Computed values

When interstitial F in HfZrO4 (Pc) (an ordered alloy, in the lowest form on its migration path) is calculated with r2SCAN (remark: a rival form or path lies close; not checked against measurements), the relaxation volume at charge -1, Fermi level at the top of the valence band is 6.0 Å³ and the relaxation volume of the defect with charge -1, electron chemical potential at the CBM is 3.9 Å³. We ran PBEsol on the band of the bend of OH bonded to Si (the 3rd highest in wavenumber of 3 such; 3 modes per cell) at the reacting site after the step O-H* + Si(nPr)(OMe)3 → O-Si(nPr)(OMe)2* + MeOH on α-cristobalite SiO2(101) with a single-silanol density of 4.9 nm⁻² (supercell cross-section 1.6 nm²) (remark: not checked against measurements; the product may have lower forms; rough, from few k-points) and found that its infrared intensity per cell, sum of the two in-plane polarizations is 84 km/mol. When gaseous CrS2⁻ (quartet, anion of: chromium disulfide) is calculated with ωB97X-D3(BJ), the zero point energy (ZPE) is 0.064 eV. When antipolar orthorhombic (Pbca) Hf0.5Zr0.5O2 with Ga on 6.25% of the cation sites and compensating vacancies on 1.56% of the O sites (clamped to the polar phase's (111) plane at +1% biaxial strain, in its own lowest orientation, one quasi-random Hf15Zr15Ga2O63 cell) is calculated with LDA (remark: not checked against measurements), the pseudocubic short-axis length is 4.979 Å, the median of the three pseudocubic lattice parameters is 5.036 Å and the longest edge of the pseudocubic cell is 5.194 Å. We ran r²SCAN+rVV10//rev-vdW-DF2 on the surface step CuO(acac)* → CuO* + acac* on the Cu(111) surface (acac: acetylacetonate) (remark: the same calculation in rev-vdW-DF2 missed its lab check; an earlier saddle may be higher) and found that its reaction barrier measured from the adsorbed reactant is 0.88 eV. When a Si dangling bond (backed by two Si and one O) near the interface of SiO2 on Si(001) under 1.5% biaxial tension (0.7 Å into the Si from interface 2, total charge 0, reaction: Si• + H2 → Si-H + H) is calculated with r2SCAN (remark: one path at one site in one model; the released atom ends up bonded, not free; the same calculation in HSE06 missed its lab check), the ΔE_IS vs. DB⁰ + H2(g) is 0.49 eV, the E_TS − E(DB⁰) − E(H2, gas) is 0.96 eV, the E_FS relative to neutral DB + H2(g) is 0.40 eV and the E(separated products) − E(separated reactants) is 1.27 eV. We ran PBEsol + SOC + Landauer transport on the Σ61 (11 1 0)[001] symmetric tilt grain boundary in bcc W (remark: the same calculation in r2SCAN missed its lab check) and found that its resistance-area product is 0.559 fΩ m², its average electron reflection coefficient is 31.3 % and its Landauer–Büttiker conductance per unit area is 0.5602 ×10¹⁵ S/m². When NH2 adsorbed on GaN(0001), with NH2 on three in four of the top Ga atoms and NH3 on the rest (coverage 0.95 per nm², intact) is calculated with RPBE-D3//r²SCAN+rVV10 (remark: not checked against measurements; the slab has an unscreened polarization field), the ΔE_ads (negative means binding) is -0.30 eV. When InMe3 adsorbed on Si(111), with one Cl on each top Si atom (adsorbed without dissociation, 0.87/nm²) is calculated with r²SCAN+rVV10 (remark: at best metastable, as a reacted form is lower in r2SCAN+rVV10), the nearest nonbonded approach of adsorbate In to surface Cl is 3.61 Å. When a carbon interstitial defect (C_i) in corundum (Al2O3) (charge +2, atom: C with 3 O at 1.42 to 1.51 Å and 1 Al at 1.98 Å, part of the defect) is calculated with r2SCAN (remark: metastable, as the same atoms form a lower defect), the ground-state q_Bader(C) is 0.88 e. When a substitutional silicon impurity at the indium site (Si_In) in bixbyite In2O3 (substitutional site 8a, coordination number 6 with O ligands, mean bond length at the site 2.18 Å) is calculated with r²SCAN with HSE06 band edges + a hydrogenic model with r²SCAN's band mass (remark: the host's gap may be too narrow; this method missed its lab check), the (+/0) charge transition level above the VBM is 2.58 eV and the (+/0) charge transition level below the CBM is 0.03 eV. We ran RPBE//rev-vdW-DF2 on the surface reaction Al(CH3)3(ads) + RhF6(ads) → Al(CH3)3F(ads) + RhF5(ads) on Al/Rh-terminated RhAl(110) (remark: this method puts whole depositions too far uphill) and found that its energy change of the surface reaction, each species adsorbed on its own is -3.36 eV. We ran r²SCAN+rVV10//rev-vdW-DF2 on H2* on Si-terminated TiSi(210) (cell axes b < c < a) (remark: the same calculation in rev-vdW-DF2 missed its lab check on binding energies) and found that its adsorption Gibbs free energy ΔG_ads(T, p) at T = 200 °C and p = 10 Pa, harmonic approximation is 0.58 eV, its adsorption Gibbs free energy ΔG_ads(T, p) at T = 300 °C and p = 10 Pa, harmonic approximation is 0.78 eV and its adsorption Gibbs free energy ΔG_ads(T, p) at T = 400 °C and p = 10 Pa, harmonic approximation is 0.97 eV. We ran r2SCAN on a substitutional indium impurity at the tin site (In_Sn) in rutile O2Sn (P42/mnm) (most stable configuration of each charge state) (remark: not checked against measurements) and found that its relaxation volume at charge -1, Fermi level at the top of the valence band is 4.8 Å³, its relaxation volume of the defect with charge -1, electron chemical potential at the CBM is -3.8 Å³, its slope of defect formation energy vs. (001) biaxial tensile strain, charge state -1, Fermi level at VBM is -72 meV/% and its linear coefficient of E_f(ε) for uniaxial stress in the [100] direction, ε > 0 in tension, charge state -1, ε_F at the VBM is -14 meV/%. We ran transition-state theory on rev-vdW-DF2//r²SCAN+rVV10 on the reaction Ge-H* + Hf(NMe2)4 → Ge-Hf(NMe2)3* + HNMe2 (Hf(NMe2)4 = tetrakis(dimethylamido)hafnium) on Si0.5Ge0.5(100)-(2×1):H (1 H per dimer atom) (in-plane cell area 1.22 nm², pressure of the gas 10 Pa) (remark: this method missed its lab check on sticking probabilities; one random arrangement of the alloy) and found that its Arrhenius activation energy for reaction from the adsorbed state (250 °C) is 0.25 eV, its log10[k(250 °C)/s⁻¹] for the adsorbed precursor state reacting is 10.2, its log10 k_r (reverse reaction, k_r in s⁻¹) at 250 °C is 10.6 and its log10 γ (γ = reaction probability per collision) at 250 °C is -3.7. When a Ga atom (with a share of the trapped electrons; neighbours O at 1.83, 1.88 and 1.94 Å; nearest metal Ga at 2.48 Å; 1.69 Å from the defect) at an O vacancy (charge 0; the missing O was bonded to 1 In and 2 Ga; nearest metals Ga at 1.4 Å, Ga at 1.7 Å, In at 2.3 Å, Ga at 3.5 Å and Zn at 3.6 Å) in a-In–Ga–Zn–O with cation ratio In:Ga:Zn = 2:3:1 is calculated with HSE06 ΔSCF on r²SCAN geometries (remark: not checked against measurements; a learned potential made the glass), the E_B(Ga 2p) − ⟨E_B(Ga 2p, defect-free film)⟩ is -0.33 eV.